Formula	Symmetry	Method	Calculated band-gap energy [eV]
Sb₄S₂Te₃Se	Pm	TPSSh	0.53
AuNiS₂	R3̄m	DFT-HSE06	0.00